Computed values

DFT-PBE run on lithium metatantalate (LiTaO3) [Cmcm, orthorhombic] (remark: doubtful: it includes the strain energy of another functional's geometry) finished: energy relative to the R3c structure = 145.0 meV/atom